Relaxed structures from a DFT study of Mg at the coincidence interface of Mo(110) with Si-terminated 3C-SiC(111)

They can include metastable forms and reference structures, such as a clean host or a free molecule. Learned potentials proposed many of the starting structures, and made any amorphous part.

A slab (C40MgMo69Si40, net moment 1.9 μB), relaxed in r2SCAN with the first 32 atoms held:
150
Lattice="-2.7286 7.7175 0 -10.9142 0 0 0 0 34.14" pbc="T T F"
Si -5.492 0.038 13.994
Si -0.035 0.038 13.994
Si -10.912 3.148 14.042
Si -5.455 3.148 14.042
Si -8.202 4.701 14.045
Si -2.745 4.701 14.045
Si -10.917 6.227 13.978
Si -5.46 6.227 13.978
Si -8.182 1.572 14.055
Si -2.725 1.572 14.055
C -7.278 0.025 14.513
C -1.821 0.025 14.513
C -10.006 4.699 14.537
C -4.549 4.699 14.537
C -12.711 6.24 14.628
C -7.254 6.24 14.628
C -7.26 3.145 14.731
C -1.803 3.145 14.731
C -10.028 1.592 14.758
C -4.571 1.592 14.758
Mo -12.339 5.031 16.548
Mo -6.882 5.031 16.548
Mo -11.343 2.441 16.65
Mo -8.581 2.448 16.601
Mo -5.886 2.441 16.65
Mo -3.124 2.448 16.601
Mo -13.046 7.61 16.584
Mo -10.358 7.602 16.65
Mo -7.589 7.61 16.584
Mo -4.901 7.602 16.65
Mo -9.587 5.02 16.657
Mo -4.13 5.02 16.657
Si -5.511 0.048 6.502
Si -0.054 0.048 6.502
Si -8.242 1.587 6.505
Si -2.785 1.587 6.505
Si -10.969 3.136 6.501
Si -5.512 3.136 6.501
Si -8.239 4.677 6.5
Si -2.781 4.677 6.5
Si -10.966 6.224 6.502
Si -5.509 6.224 6.502
C -7.318 0.047 7.099
C -1.861 0.047 7.099
C -10.051 1.593 7.099
C -4.594 1.593 7.099
C -7.324 3.131 7.096
C -1.867 3.131 7.096
C -10.049 4.68 7.095
C -4.592 4.68 7.095
C -12.775 6.221 7.094
C -7.318 6.221 7.094
Si -7.311 0.047 8.999
Si -1.854 0.047 8.999
Si -10.044 1.594 9.001
Si -4.587 1.594 9.001
Si -7.317 3.132 8.998
Si -1.86 3.132 8.998
Si -10.041 4.679 8.997
Si -4.584 4.679 8.997
Si -12.766 6.221 8.996
Si -7.309 6.221 8.996
C -9.122 0.053 9.605
C -3.665 0.053 9.605
C -6.401 1.59 9.619
C -0.944 1.59 9.619
C -9.128 3.137 9.62
C -3.671 3.137 9.62
C -11.852 4.671 9.606
C -6.395 4.671 9.606
C -9.117 6.221 9.611
C -3.66 6.221 9.611
Si -9.112 0.05 11.498
Si -3.655 0.05 11.498
Si -6.395 1.593 11.516
Si -0.937 1.593 11.516
Si -9.121 3.14 11.52
Si -3.664 3.14 11.52
Si -11.844 4.674 11.501
Si -6.387 4.674 11.5
Si -9.115 6.217 11.507
Si -3.658 6.217 11.507
C -10.913 0.052 12.111
C -5.456 0.052 12.111
C -8.213 1.604 12.144
C -2.756 1.604 12.143
C -10.937 3.123 12.139
C -5.48 3.124 12.139
C -8.185 4.675 12.132
C -2.728 4.674 12.132
C -10.934 6.219 12.082
C -5.477 6.219 12.082
Mo -9.496 1.159 18.833
Mo -6.761 1.179 18.797
Mo -4.042 1.159 18.833
Mo -1.302 1.175 18.791
Mo -10.441 3.722 18.786
Mo -7.707 3.746 18.823
Mo -4.988 3.728 18.782
Mo -2.249 3.744 18.823
Mo -11.344 6.298 18.821
Mo -8.594 6.312 18.84
Mo -5.893 6.3 18.823
Mo -3.13 6.313 18.838
Mo -11.329 2.449 21.04
Mo -8.602 2.45 21.042
Mo -5.872 2.45 21.037
Mo -3.146 2.45 21.01
Mo -12.229 5.015 21.044
Mo -6.784 5.02 21.037
Mo -13.149 7.589 21.019
Mo -7.7 7.599 21.046
Mo -9.514 5.035 21.055
Mo -4.059 5.028 21.051
Mo -10.427 7.589 21.065
Mo -4.967 7.595 21.052
Mo -1.328 1.156 23.241
Mo -4.963 3.73 23.247
Mo -6.793 1.149 23.284
Mo -9.513 1.171 23.289
Mo -4.069 1.155 23.277
Mo -10.416 3.749 23.277
Mo -7.689 3.737 23.275
Mo -2.231 3.743 23.261
Mo -11.333 6.318 23.289
Mo -8.613 6.297 23.28
Mo -5.881 6.303 23.259
Mo -3.139 6.311 23.254
Mo -3.154 2.429 25.485
Mo -11.348 2.46 25.493
Mo -8.603 2.463 25.505
Mo -5.927 2.458 25.537
Mo -12.25 5.043 25.5
Mo -9.513 5.011 25.528
Mo -4.05 5.017 25.475
Mo -6.786 5.054 25.473
Mo -13.129 7.594 25.517
Mo -10.391 7.58 25.535
Mo -7.705 7.574 25.519
Mo -4.945 7.586 25.482
Mo -6.713 1.187 27.534
Mo -10.597 3.645 27.534
Mo -3.999 1.147 27.569
Mo -1.333 1.117 27.625
Mo -9.521 1.295 27.562
Mo -4.935 3.741 27.589
Mo -2.314 3.696 27.57
Mo -5.753 6.272 27.6
Mo -3.223 6.322 27.61
Mg -7.763 3.893 27.956

A slab (C40MgMo69Si40, net moment 9.8 μB), relaxed in r2SCAN with the first 32 atoms held:
150
Lattice="-2.7286 7.7175 0 -10.9142 0 0 0 0 34.14" pbc="T T F"
Si -5.492 0.038 13.994
Si -0.035 0.038 13.994
Si -10.912 3.148 14.042
Si -5.455 3.148 14.042
Si -8.202 4.701 14.045
Si -2.745 4.701 14.045
Si -10.917 6.227 13.978
Si -5.46 6.227 13.978
Si -8.182 1.572 14.055
Si -2.725 1.572 14.055
C -7.278 0.025 14.513
C -1.821 0.025 14.513
C -10.006 4.699 14.537
C -4.549 4.699 14.537
C -12.711 6.24 14.628
C -7.254 6.24 14.628
C -7.26 3.145 14.731
C -1.803 3.145 14.731
C -10.028 1.592 14.758
C -4.571 1.592 14.758
Mo -12.339 5.031 16.548
Mo -6.882 5.031 16.548
Mo -11.343 2.441 16.65
Mo -8.581 2.448 16.601
Mo -5.886 2.441 16.65
Mo -3.124 2.448 16.601
Mo -13.046 7.61 16.584
Mo -10.358 7.602 16.65
Mo -7.589 7.61 16.584
Mo -4.901 7.602 16.65
Mo -9.587 5.02 16.657
Mo -4.13 5.02 16.657
Si -5.509 0.049 6.498
Si -0.052 0.049 6.498
Si -8.241 1.59 6.499
Si -2.784 1.59 6.499
Si -10.969 3.135 6.499
Si -5.512 3.135 6.499
Si -8.238 4.678 6.498
Si -2.781 4.678 6.498
Si -10.966 6.222 6.497
Si -5.508 6.222 6.497
C -7.32 0.047 7.097
C -1.863 0.047 7.096
C -10.052 1.593 7.1
C -4.595 1.593 7.1
C -7.323 3.133 7.098
C -1.866 3.133 7.098
C -10.049 4.678 7.097
C -4.592 4.678 7.097
C -12.776 6.222 7.095
C -7.319 6.222 7.095
Si -7.312 0.047 8.998
Si -1.855 0.047 8.998
Si -10.045 1.594 9.002
Si -4.588 1.594 9.002
Si -7.317 3.133 9
Si -1.86 3.133 9
Si -10.041 4.678 8.998
Si -4.584 4.678 8.998
Si -12.767 6.221 8.997
Si -7.31 6.221 8.997
C -9.122 0.054 9.605
C -3.665 0.054 9.605
C -6.401 1.59 9.618
C -0.944 1.59 9.619
C -9.128 3.137 9.62
C -3.671 3.137 9.62
C -11.852 4.672 9.606
C -6.395 4.672 9.606
C -9.118 6.221 9.611
C -3.661 6.221 9.611
Si -3.654 0.05 11.498
Si -9.112 0.05 11.498
Si -6.395 1.593 11.516
Si -0.938 1.593 11.516
Si -9.121 3.14 11.52
Si -3.664 3.14 11.52
Si -11.844 4.675 11.501
Si -6.387 4.675 11.501
Si -9.115 6.217 11.507
Si -3.658 6.217 11.507
C -10.914 0.052 12.11
C -5.456 0.052 12.11
C -8.213 1.604 12.143
C -2.756 1.604 12.143
C -10.937 3.124 12.139
C -5.48 3.124 12.138
C -8.185 4.675 12.131
C -2.728 4.674 12.131
C -10.934 6.219 12.082
C -5.477 6.219 12.082
Mo -9.495 1.159 18.832
Mo -6.76 1.177 18.791
Mo -4.04 1.16 18.837
Mo -1.302 1.176 18.791
Mo -10.443 3.725 18.786
Mo -7.707 3.744 18.818
Mo -4.987 3.726 18.785
Mo -2.25 3.747 18.821
Mo -11.347 6.299 18.825
Mo -8.591 6.312 18.837
Mo -5.892 6.298 18.828
Mo -3.133 6.313 18.84
Mo -8.603 2.447 21.028
Mo -3.142 2.447 21.016
Mo -11.334 2.451 21.032
Mo -5.874 2.454 21.039
Mo -12.231 5.014 21.046
Mo -6.783 5.023 21.034
Mo -13.156 7.594 21.029
Mo -7.701 7.6 21.041
Mo -9.51 5.033 21.052
Mo -4.055 5.027 21.052
Mo -10.423 7.583 21.055
Mo -4.967 7.589 21.067
Mo -4.962 3.732 23.243
Mo -6.787 1.147 23.277
Mo -9.516 1.164 23.272
Mo -4.067 1.155 23.272
Mo -1.332 1.158 23.26
Mo -10.419 3.741 23.272
Mo -7.694 3.736 23.275
Mo -2.233 3.743 23.273
Mo -11.331 6.32 23.273
Mo -8.604 6.302 23.281
Mo -5.884 6.305 23.258
Mo -3.14 6.306 23.268
Mo -11.317 2.442 25.489
Mo -8.608 2.438 25.478
Mo -5.89 2.441 25.475
Mo -3.148 2.471 25.493
Mo -12.212 5.037 25.523
Mo -9.525 5.028 25.515
Mo -6.812 5.01 25.482
Mo -4.086 5.06 25.517
Mo -13.127 7.574 25.512
Mo -10.402 7.593 25.514
Mo -7.673 7.574 25.544
Mo -4.979 7.598 25.505
Mo -1.366 1.1 27.611
Mo -9.602 1.218 27.591
Mo -6.79 1.273 27.558
Mo -4.054 1.352 27.573
Mo -10.405 3.597 27.567
Mo -7.594 3.66 27.58
Mo -2.222 3.748 27.567
Mo -4.941 3.759 27.59
Mo -3.111 6.244 27.559
Mg -6.051 6.352 27.994

A slab (C40MgMo69Si40, net moment 9.8 μB), relaxed in r2SCAN with the first 32 atoms held:
150
Lattice="-2.7286 7.7175 0 -10.9142 0 0 0 0 34.14" pbc="T T F"
Si -5.492 0.038 13.994
Si -0.035 0.038 13.994
Si -10.912 3.148 14.042
Si -5.455 3.148 14.042
Si -8.202 4.701 14.045
Si -2.745 4.701 14.045
Si -10.917 6.227 13.978
Si -5.46 6.227 13.978
Si -8.182 1.572 14.055
Si -2.725 1.572 14.055
C -7.278 0.025 14.513
C -1.821 0.025 14.513
C -10.006 4.699 14.537
C -4.549 4.699 14.537
C -12.711 6.24 14.628
C -7.254 6.24 14.628
C -7.26 3.145 14.731
C -1.803 3.145 14.731
C -10.028 1.592 14.758
C -4.571 1.592 14.758
Mo -12.339 5.031 16.548
Mo -6.882 5.031 16.548
Mo -11.343 2.441 16.65
Mo -8.581 2.448 16.601
Mo -5.886 2.441 16.65
Mo -3.124 2.448 16.601
Mo -13.046 7.61 16.584
Mo -10.358 7.602 16.65
Mo -7.589 7.61 16.584
Mo -4.901 7.602 16.65
Mo -9.587 5.02 16.657
Mo -4.13 5.02 16.657
Si -5.509 0.049 6.497
Si -0.052 0.049 6.497
Si -8.241 1.59 6.498
Si -2.784 1.59 6.498
Si -10.969 3.135 6.498
Si -5.512 3.135 6.498
Si -8.238 4.678 6.497
Si -2.781 4.678 6.497
Si -10.966 6.221 6.495
Si -5.508 6.221 6.495
C -7.32 0.047 7.095
C -1.863 0.047 7.095
C -10.052 1.593 7.098
C -4.595 1.593 7.098
C -7.324 3.133 7.097
C -1.866 3.133 7.097
C -10.049 4.678 7.096
C -4.592 4.678 7.096
C -12.776 6.222 7.094
C -7.319 6.222 7.094
Si -7.312 0.047 8.997
Si -1.855 0.047 8.997
Si -10.045 1.594 9.001
Si -4.588 1.594 9.001
Si -7.317 3.133 8.999
Si -1.86 3.133 8.999
Si -10.041 4.678 8.998
Si -4.584 4.678 8.998
Si -12.767 6.221 8.996
Si -7.31 6.221 8.996
C -9.122 0.054 9.604
C -3.665 0.054 9.604
C -6.402 1.59 9.618
C -0.944 1.59 9.618
C -9.128 3.137 9.619
C -3.671 3.137 9.619
C -11.853 4.672 9.605
C -6.395 4.672 9.605
C -9.118 6.221 9.61
C -3.661 6.221 9.61
Si -3.655 0.05 11.497
Si -9.112 0.05 11.497
Si -6.395 1.593 11.515
Si -0.938 1.593 11.515
Si -9.121 3.14 11.52
Si -3.664 3.14 11.52
Si -11.844 4.675 11.5
Si -6.387 4.675 11.5
Si -9.115 6.217 11.506
Si -3.658 6.217 11.507
C -10.913 0.053 12.11
C -5.456 0.053 12.11
C -8.213 1.604 12.142
C -2.756 1.604 12.142
C -10.937 3.124 12.138
C -5.48 3.124 12.138
C -8.185 4.675 12.13
C -2.728 4.674 12.13
C -10.934 6.219 12.081
C -5.477 6.219 12.081
Mo -9.498 1.158 18.834
Mo -6.762 1.176 18.794
Mo -4.043 1.159 18.835
Mo -1.304 1.174 18.794
Mo -10.44 3.721 18.785
Mo -7.706 3.744 18.823
Mo -4.988 3.723 18.782
Mo -2.248 3.743 18.821
Mo -11.348 6.295 18.82
Mo -8.592 6.309 18.84
Mo -5.895 6.298 18.823
Mo -3.134 6.308 18.837
Mo -11.337 2.448 21.035
Mo -8.602 2.446 21.036
Mo -3.152 2.45 21.019
Mo -5.873 2.45 21.05
Mo -12.231 5.01 21.04
Mo -6.776 5.013 21.034
Mo -4.051 5.033 21.043
Mo -13.143 7.595 21.028
Mo -7.702 7.598 21.04
Mo -9.514 5.031 21.055
Mo -10.42 7.586 21.064
Mo -4.968 7.588 21.057
Mo -1.323 1.166 23.243
Mo -6.791 1.14 23.277
Mo -4.065 1.149 23.28
Mo -9.524 1.167 23.264
Mo -10.413 3.743 23.281
Mo -7.696 3.729 23.28
Mo -4.968 3.722 23.274
Mo -2.231 3.746 23.268
Mo -11.335 6.323 23.28
Mo -8.59 6.299 23.271
Mo -5.884 6.309 23.256
Mo -3.138 6.298 23.256
Mo -10.428 7.552 25.443
Mo -8.555 2.434 25.527
Mo -3.12 2.444 25.509
Mo -11.322 2.471 25.479
Mo -5.877 2.462 25.495
Mo -12.255 5.038 25.539
Mo -9.524 5.031 25.5
Mo -6.815 5.047 25.5
Mo -4.067 5.024 25.483
Mo -13.143 7.6 25.508
Mo -4.949 7.579 25.467
Mo -7.721 7.614 25.561
Mo -7.695 3.833 27.529
Mo -1.284 1.139 27.642
Mo -3.87 1.176 27.556
Mo -9.679 1.261 27.607
Mo -10.404 3.632 27.564
Mo -5.039 3.726 27.597
Mo -2.272 3.731 27.57
Mo -5.767 6.284 27.63
Mo -3.256 6.315 27.622
Mg -6.727 1.072 27.893
